DFT results

We ran mBEEF on Cd2 S1 Se1 Te1 Zn1 (Cm, No. 8) (remark: doubtful: it includes the strain energy of another functional's geometry) and found that its Cd2ZnS2Te–Cd2ZnSe2Te mixing energy (P3m1 endmembers as reference) is 1.155 meV/atom.